{"compound": "reaction Ru(acac)3(g) + 3/2 CH3OH(g) → Ru(s) + 6 C2H4(g) + 3 CO2(g) + 3/2 HCHO(g)", "system": "acac: acetylacetonate", "method": "r²SCAN+rVV10//rev-vdW-DF2", "remark": "this method missed its lab check, putting depositions too far uphill", "electronic reaction energy [eV]": 5.75, "reaction free energy with each gas at 1 bar (200 °C) [eV]": -0.81, "reaction free energy with each gas at 1 bar (300 °C) [eV]": -2.03, "reaction free energy with each gas at 1 bar (400 °C) [eV]": -3.23}
{"compound": "hexagonal SrPtAs", "space_group": "P6_3/mmc", "system": "r2SCAN-optimized geometry", "method": "HSE06 + Boltzmann transport with a constant mean free path", "remark": "not checked against measurements", "transverse orbital magnetoresistance Δρ/ρ (averaged over three axes, with field times mean free path at 100 T nm) [%]": 0.40, "transverse orbital magnetoresistance Δρ/ρ (averaged over three axes, with field times mean free path at 1000 T nm) [%]": 17, "longitudinal orbital magnetoresistance Δρ/ρ (averaged over three axes, with field times mean free path at 100 T nm) [%]": 0.13, "longitudinal orbital magnetoresistance Δρ/ρ (averaged over three axes, with field times mean free path at 1000 T nm) [%]": 2.5}
{"compound": "amorphous In-Ga oxide (In:Ga = 1:1)", "system": "O atom (bonded to 3 In and 1 Ga; 3.84 Å from the defect) at interstitial H (charge +1; as a hydroxyl; nearest metals In at 2.6 Å, In at 2.7 Å, Ga at 2.8 Å, In at 2.8 Å and Ga at 2.9 Å)", "method": "HSE06 on r²SCAN geometries", "remark": "such values missed their lab check; a learned potential made the glass", "quadrupole coupling C_Q of ¹⁷O [MHz]": 2.55}
{"compound": "am-Al2O3 with a surface OH concentration of 7.2 per nm²", "system": "Cl atom (bonded to 3 F) of intact adsorbed ClF3, 0.90 nm⁻² coverage", "method": "r²SCAN ΔSCF on r²SCAN+rVV10 geometries", "remark": "not checked against measurements; one small patch, and a learned potential made the glass; the surface is metastable, as it has a lower form; at best metastable, as a reacted form is lower; less sure, as electrons probably drifted into a level that the hole pulls down; functionals disagree widely", "core-level Cl 2p3/2 binding-energy shift (relative to Cl bonded to 3 F in gaseous ClF3) [eV]": -3.33, "final-state (screening) part of the Cl 2p3/2 shift (relative to Cl bonded to 3 F in gaseous ClF3) [eV]": -2.46}
{"compound": "GaN(10-10), with one F on each top Ga and one H on each top N", "system": "etch step *GaF + *N + HF(g) + H2O(g) → *GaF-F + *N-H + H2O(g) (HF splitting its H-F bond over GaF and N, with H2O as the proton's relay), surface unit cell of 0.99 nm²", "method": "r²SCAN+rVV10", "remark": "not checked against measurements; includes a rearrangement after desorption", "desorption energy of the gaseous product [eV]": -0.59}
{"compound": "electron-induced heterolytic dissociation Mo(CO)2(NO) → Mo(CO)(NO)⁻ + CO⁺ in the gas phase", "method": "CCSD(T)//ωB97X-D3(BJ)", "remark": "not checked against measurements; some of this molecule's thresholds have a large triples correction; spin-contaminated", "thermochemical threshold energy at 0 K [eV]": 14.06}
{"compound": "fragmentation of adsorbed SiI2CH2CHCH2 into CH2CHCH2 and SiI2 adspecies on Si-terminated NiSi2(111)", "method": "harmonic transition-state theory on RPBE//rev-vdW-DF2", "remark": "a reactant or product has no intact minimum; further bonds break past the saddle", "log10 of the forward rate constant in s⁻¹ (200 °C)": 3.4, "log10 of the forward rate constant in s⁻¹ (300 °C)": 5.4, "log10 of the forward rate constant in s⁻¹ (400 °C)": 6.8}
{"compound": "β-Si3N4(0001) with 6.0 OH and 6.0 NH per nm², carrying the product of Ru(dmbd)(CO)3 → Ru(dmbd)(CO)2* + CO", "system": "H2 adsorbed, 1.50 nm² surface unit cell, gas-phase pressure of 10 Pa", "method": "transition-state theory on rev-vdW-DF2//r²SCAN+rVV10", "remark": "not checked against measurements; the slab has a lower form", "log10 of the equilibrium fractional coverage by the intact molecule, ignoring reactions (250 °C)": -7.6}
{"compound": "bare TiN (100) substrate", "system": "C atom (in C4F5; bonded to C and 2 F; one of 2 alike) of reacted hexafluorobutadiene (split into C4F5 (on Ti) and F (on Ti)), 0.86 nm⁻² coverage", "method": "RPBE ΔSCF on r²SCAN+rVV10 geometries", "remark": "not checked against measurements; other products may be lower", "core-level C 1s binding-energy shift (relative to C bonded to 2 F and C in gaseous C4F6, after adding the adsorbate-free surface's work function) [eV]": -4.95}
{"compound": "Sb3 cluster on W(110)", "system": "most stable structure located, not reacted with the substrate", "method": "GGA-PBEsol", "remark": "the same calculation in r2SCAN+rVV10 missed its lab check", "binding energy per atom against isolated adatoms (positive if bound) [eV]": -0.13, "energy to detach one atom as an isolated adatom [eV]": -0.22, "binding energy per atom against free atoms (positive if bound) [eV]": 4.92}
{"compound": "solution-phase reaction Si(NH2)(OSiH3)3 + H2O → Si(OH)(NH2)(OSiH3)2 + SiH3(OH) (solvent: water)", "system": "1 M in pure H2O, no dissociation, no explicit solvent waters", "method": "PBE0-D3(BJ)/SMD//B3LYP-D4", "remark": "checked against only a few measurements", "Gibbs energy of reaction at 25 °C [kJ/mol]": 6.7}
{"compound": "CH3OH adsorbed on the (100) facet of RuAl with Al as the terminating layer", "method": "detailed balance with unit sticking on rev-vdW-DF2", "remark": "this method missed its lab check on binding energies", "log10 of the desorption rate constant in s⁻¹ (200 °C)": 8.7, "log10 of the desorption rate constant in s⁻¹ (300 °C)": 9.9, "log10 of the desorption rate constant in s⁻¹ (400 °C)": 10.8}
{"compound": "gas-phase reaction B(NMe2)(OH)2 → B(NMe2)(OH) + OH", "method": "a collision-limit estimate on ωB97M-V//PBE0-D3(BJ)", "remark": "not checked against measurements", "log10 of an upper bound on the high-pressure rate constant in s⁻¹ (200 °C)": -47.9, "log10 of an upper bound on the high-pressure rate constant in s⁻¹ (300 °C)": -36.3, "log10 of an upper bound on the high-pressure rate constant in s⁻¹ (400 °C)": -28.1}
{"compound": "gas-phase reaction SiCl3(acac) → SiCl2(acac) + Cl", "system": "acac: acetylacetonato", "method": "ωB97M-V//PBE0-D3(BJ)", "bond dissociation enthalpy at 298 K [kJ/mol]": 286.5, "Gibbs energy of reaction at 298 K and 1 bar [kJ/mol]": 248, "Gibbs energy of reaction at 500 K and 1 bar [kJ/mol]": 219, "Gibbs energy of reaction at 700 K and 1 bar [kJ/mol]": 191}
{"compound": "gaseous OsOF4⁺", "system": "doublet, cation of: tetrafluorooxoosmium", "method": "ωB97X-D3(BJ)", "Os-O distance [Å]": 1.615, "Os-F distance (center to ligand) [Å]": 1.802, "smallest F-Os-F angle [degrees]": 85, "largest F-Os-F angle [degrees]": 145, "F-Os-O angle [degrees]": 107}
{"compound": "Si(110), with one H on each top Si atom", "system": "etch step (*Si)(*SiH)2SiF + H2O(g) → (*SiH)2SiF(OH) + *SiH (H2O breaking the Si-Si back bond), 1.25 nm² cell", "method": "transition-state theory on HSE06-D3(BJ)//r²SCAN+rVV10 with a ωB97M-V cluster correction", "remark": "r2SCAN+rVV10 missed its lab check on barriers; a higher saddle may lie on the way", "log10 of the rate of crossing the barrier in s⁻¹ (from the gas at 1 Torr, per free site, 25 °C)": -16.4, "log10 of the rate of crossing the barrier in s⁻¹ (from the gas at 1 Torr, per free site, 250 °C)": -8.3, "log10 of the rate of crossing the barrier in s⁻¹ (from the gas at 1 Torr, per free site, 600 °C)": -3.9, "log10 of the rate constant of crossing the barrier in s⁻¹ (from the adsorbed state, 25 °C)": -10.4, "log10 of the rate constant of crossing the barrier in s⁻¹ (from the adsorbed state, 250 °C)": -1.4}
{"compound": "anatase TiO2 (112) (bulk I41/amd, free-standing slab, 6 cation layers)", "system": "in-plane lattice constants optimized, areas taken before relaxation, unpassivated", "method": "HSE06 on r²SCAN+rVV10 geometries", "remark": "not checked against measurements; these methods wrongly put other TiO2 phases below rutile", "energy relative to the bulk rutile (P42/mnm) phase [meV per cation]": 171.0, "energy of the crystal that it was cut from relative to the bulk rutile (P42/mnm) phase [meV per cation]": -91.7}
{"compound": "clean (110) facet of Mo", "system": "reaction C6H6 → C6H5* + H* (by C-H scission), 1.12 nm² surface unit cell", "method": "optB88-vdW//r²SCAN+rVV10", "remark": "r2SCAN+rVV10 missed its lab check on barriers", "activation barrier (from the adsorbed state) [eV]": 0.89, "transition-state energy (relative to the separated reactants) [eV]": -1.43}
{"compound": "gaseous MoO(SiH2ClO)ClF2", "method": "ωB97X-D3(BJ)", "dipole moment [D]": 3.17}
{"compound": "gas-phase reaction Ag(hfac)(PEt3) → Ag(hfac) + PEt3", "system": "hfac: hexafluoroacetylacetonato", "method": "PBE0-D3(BJ)", "Ag-P distance to the leaving ligand in the reactant [Å]": 2.318, "total Wiberg-Mayer bond order to the leaving ligand": 0.55, "relaxed force constant of the bond that breaks [N/m]": 137, "Bader charge on the leaving ligand in the reactant [e]": 0.36, "electronic dissociation energy to unrelaxed fragments [kJ/mol]": 210}
{"compound": "wurtzite ZnO", "space_group": "P6_3mc", "system": "substitutional F impurity at the O site (F_O), q = +1", "method": "r²SCAN", "displacement of F from the lattice site [Å]": 0.01}
{"compound": "rutile SnO2", "space_group": "P42/mnm", "system": "W on Sn's site, charge +2, atom: Sn with 6 O at 2.03 to 2.18 Å, 3.2 Å from the defect", "method": "r²SCAN ΔSCF", "remark": "such values missed their lab check, which had only other elements", "core-level Sn 3d binding-energy shift (relative to the perfect crystal) [eV]": 1.00, "initial-state part of the Sn 3d shift (relative to the perfect crystal) [eV]": 1.07, "final-state (screening) part of the Sn 3d shift (relative to the perfect crystal) [eV]": -0.07}
{"compound": "a shorted capacitor of polar (Pca21) Hf0.5Zr0.5O2 (001) between W(110) electrodes", "system": "8 cation planes thick, ordered alloy, bcc W strained to fit the film, abrupt single-domain model, polarization counted from cubic fluorite, with Ta in place of all the outermost cations and 1/2 O added for each outermost cation at its top interface, at the bottom electrode", "method": "PBEsol on r²SCAN+rVV10 geometries", "remark": "the same calculation in r2SCAN+rVV10 missed its lab check; includes any change in the interface's bonding", "change in the electron barrier on polarization switching (pointing away from the electrode minus toward it) [eV]": -0.39}
{"compound": "amorphous indium gallium zinc oxide with an atomic ratio of In:Ga:Zn = 4:1:1", "system": "O atom (bonded to 3 In and 1 Zn; 3.12 Å from the defect) at interstitial H (charge -1; as H on metal; nearest metals In at 1.8 Å, In at 2.0 Å, In at 2.9 Å, In at 3.0 Å and Ga at 3.0 Å)", "method": "r²SCAN", "remark": "such values missed their lab check; a learned potential made the glass; usually not the lowest form at this charge", "quadrupole coupling C_Q of ¹⁷O [MHz]": 2.76, "field-gradient asymmetry η": 0.34}
{"compound": "gaseous SnBr3I", "system": "name: tribromoiodotin", "method": "ωB97X-D3(BJ)", "Hirshfeld charge on the Sn atom [e]": 0.40, "Hirshfeld charge on each Br atom [e]": -0.12, "Hirshfeld charge on the I atom [e]": -0.04}
{"compound": "ML-MoS2 with a substitutional O density of 11.5 nm⁻² on S sites", "system": "surface unit cell of 1.40 nm²", "method": "r²SCAN+rVV10", "remark": "from a provisional projection", "mean O-Mo ICOHP (added O bonded to 3 Mo) [eV]": -3.41, "mean O-Mo bond order ICOBI (added O bonded to 3 Mo)": 0.53}
{"compound": "decomposition of chemisorbed or physisorbed AlF2 to surface-bound AlF and F on Al/Co-terminated CoAl(110)", "method": "rev-vdW-DF2", "remark": "this method puts whole depositions too far uphill", "reaction energy (each species adsorbed separately) [eV]": 0.54}
{"compound": "4H-SiC", "system": "Rh in an interstitial position (Rh_i), lowest formation energy configuration for each q", "method": "HSE", "remark": "not checked against measurements", "transition level above the valence band top at a hydrostatic volume change of -1.5% (0/-1) [eV]": 1.627, "transition level above the valence band top at a hydrostatic volume change of +1.5% (0/-1) [eV]": 1.671, "transition level above the valence band top at -2% biaxial strain in the (001) plane (0/-1) [eV]": 1.370, "transition level above the valence band top at +2% biaxial strain in the (001) plane (0/-1) [eV]": 1.666, "transition level above the valence band top at -1% strain under uniaxial stress along [100] in the most favourable orientation (0/-1) [eV]": 1.592, "transition level above the valence band top at +1% strain under uniaxial stress along [100] in the most favourable orientation (0/-1) [eV]": 1.657}
{"compound": "Si0.5Ge0.5(100) (2×1) reconstruction with one H on each atom of the dimers", "system": "etch step (*Ge)(*GeH)(*Si)SiF + HF(g) → (*Ge)(*Si)SiF2 + *GeH2 (HF breaking the Si-Ge dimer bond), Si site, starting bonds (Å): F 1.61, Si 2.36, Ge 2.39, Ge 2.45, cell 1.22 nm²", "method": "transition-state theory on r²SCAN+rVV10", "remark": "this method missed its lab check on barriers; one random arrangement of the alloy", "log10 of the rate of crossing the barrier in s⁻¹ (from the gas at 1 Torr, per free site, 25 °C)": -13.1, "log10 of the rate of crossing the barrier in s⁻¹ (from the gas at 1 Torr, per free site, 250 °C)": -6.1, "log10 of the rate of crossing the barrier in s⁻¹ (from the gas at 1 Torr, per free site, 600 °C)": -2.3, "log10 of the rate constant of crossing the barrier in s⁻¹ (from the adsorbed state, 25 °C)": -9.5, "log10 of the rate constant of crossing the barrier in s⁻¹ (from the adsorbed state, 250 °C)": -0.1, "log10 of the rate constant of crossing the barrier in s⁻¹ (from the adsorbed state, 600 °C)": 4.9}
{"compound": "the aqueous cleavage of the Si-Si bond of SiH2(OH)-SiH(SiH3)2 (a cluster model of silicon) by F⁻", "system": "3 further explicit waters, etchant at 1 mol/L, associative path", "method": "DLPNO-CCSD(T)/CBS//B3LYP-D4 plus ωB97M-V/SMD solvation", "remark": "this method missed its lab check; in ωB97M-V/SMD it lies below a neighboring minimum, so is no barrier from that side", "Gibbs energy of the second transition state relative to the separated reactants (Si-Si breaks, 25 °C) [kJ/mol]": 37.9}
{"compound": "As_Se defect in a free-standing InSe monolayer", "method": "rev-vdW-DF2", "remark": "not checked against measurements", "formation energy when neutral (from solid As and solid Se) [eV]": 1.75}
{"compound": "splitting of CH3N(C)CH2CNC* into co-products CH3N(C)CH2C* and CN* on the (111) face of nickel", "method": "optB88-vdW//rev-vdW-DF2", "remark": "not checked against measurements", "reaction energy (each species adsorbed separately) [eV]": -0.38}